According to r²SCAN molecular dynamics, one impact of a neutral 25 eV Kr atom on H-terminated Si(100)-(2×1) (one H per dimer atom) (normal incidence, aim point 0.1 Å from the highest-lying Si, line–atom distances 0.58 Å (H, 1.4 Å above top) and 0.10 Å (Si, at top), 0 K slab) (remark: not checked against measurements; one trajectory, not a mean) has a KE of reflected Kr of 2.87 eV, a scattered Kr energy normalized to its incident energy of 11.5 %, an angle of emergence of the backscattered Kr from the normal of 15 ° and a Kr scattering angle on reflection (0 = undeflected) of 165 °.